Calculated properties

## AgAlSiO4 (I-4)
SG4 results
me*: 0.44 m_0